DFT (PBEsol) run on orthorhombic ordered In0.5Al0.5P (Pmm2) finished: cell length a = 4.010 angstrom, b-axis lattice constant = 4.010 angstrom, c-axis lattice parameter = 16.99 angstrom